First-principles data

crystal & case & method & remark & reaction energy at infinite separation of the adsorbed species [eV] \\
\hline
decomposition of surface-bound HCOOH to surface-bound HCOO and H on Mo(110) with 2.9 coadsorbed (CH$_{3}$)$_{3}$CN per nm² & 1.75 nm² surface supercell & optB88-vdW//rev-vdW-DF2 & not checked against measurements & -1.45 \\